breakup of free CH2I2⁻ (a cluster of weakly interacting fragments) into the CHI2⁻ anion and neutral H
functional: ωB97M-V//ωB97X-D3(BJ)
remark: not checked against measurements
dissociation energy at 0 K: 3.33 eV